Q: What does MACE-MPA-0 (machine-learned potential) give for Sr2AgAl (P4/mmm, #123)?
A: The formation energy is -0.18 eV/atom.

Task: estimate the PET-OMat-S (machine-learned potential) result for Ir2Si (Fm-3m, #225).
Answer: formation energy -0.46 eV/atom

Q: What does r2SCAN+rVV10 give for ordered Hg0.2Zn0.8S0.4Se0.6 (R3m, #160)?
A: The formation energy is -0.75 eV/atom.

Q: What does r²SCAN give for SiGeS4 (P21) (remark: doubtful: it includes the strain energy of another functional's geometry)?
A: The formation energy is -0.59 eV/atom.

Q: What does rev-vdW-DF2 give for VSn2S2Se4 (P3m1, #156) (remark: doubtful: it includes the strain energy of another functional's geometry)?
A: The formation energy is -0.47 eV/atom.

Task: estimate the HSE result for HfZr2Cu (P4/mmm, #123).
Answer: formation energy -0.06 eV/atom

Task: estimate the SevenNet-0 (machine-learned potential) result for BaVNiAs2 (I-4m2).
Answer: formation energy -0.66 eV/atom

Task: estimate the SevenNet-0+D3(BJ) (machine-learned potential) result for Zn2SeCl2 (P-3m1).
Answer: formation energy -0.93 eV/atom

Q: What does r²SCAN give for Ga3AlAs2Bi2 (Pmm2)?
A: The formation energy is -0.19 eV/atom.

Q: What does PBEsol+D3(BJ) give for Na4BaSb2 (R-3m, #166)?
A: The formation energy is -0.63 eV/atom.

Q: What does r2SCAN+rVV10 give for SnZn3Se4 (R3m) (remark: doubtful: it includes the strain energy of another functional's geometry)?
A: The formation energy is -0.62 eV/atom.

Task: estimate the PET-OMat-S (machine-learned potential) result for Sc3Co2PdAg3Zn3 (Imm2, #44).
Answer: formation energy -0.25 eV/atom

Q: What does GGA-PBEsol give for AgHg2TlTe4 (I-42m, #121)?
A: The formation energy is -0.10 eV/atom.

Task: estimate the OFR2 result for ZrAsP (P4/nmm, #129) (remark: doubtful: it includes the strain energy of another functional's geometry).
Answer: formation energy -0.98 eV/atom

Task: estimate the HSE result for Zn4OS3 (P-43m, #215) (remark: doubtful: it includes the strain energy of another functional's geometry).
Answer: formation energy -1.02 eV/atom

Q: What does DFT-LDA give for CdGaAsSe (R3m, #160) (remark: doubtful: it includes the strain energy of another functional's geometry)?
A: The formation energy is -0.39 eV/atom.

Task: estimate the r²SCAN result for Ga2Al2PSb3 (Amm2).
Answer: formation energy -0.29 eV/atom

Q: What does HSE give for TaNb5N6 (R32, #155) (remark: doubtful: it includes the strain energy of another functional's geometry)?
A: The formation energy is -1.29 eV/atom.

Q: What does GGA-PBEsol give for NaSnAlF6 (P1, #1)?
A: The formation energy is -2.93 eV/atom.

Task: estimate the PET-MAD-S 1.6 (machine-learned potential) result for ordered Ba0.75Sr0.25S0.25Se0.75 (Pmmm, #47).
Answer: formation energy -2.42 eV/atom

Q: What does SCAN give for Mo2IrNi (P4/mmm, #123) (remark: doubtful: it includes the strain energy of another functional's geometry)?
A: The formation energy is -0.19 eV/atom.

Q: What does AM05 give for Pt10SiGe (P-1) (remark: doubtful: it includes the strain energy of another functional's geometry)?
A: The formation energy is -0.20 eV/atom.

Task: estimate the DFT-LDA result for ScAgSeTe (R-3m, #166) (remark: doubtful: it includes the strain energy of another functional's geometry).
Answer: formation energy -0.86 eV/atom

Task: estimate the BLYP result for Ta2ZrCN2 (P3m1, #156) (remark: doubtful: it includes the strain energy of another functional's geometry).
Answer: formation energy -0.96 eV/atom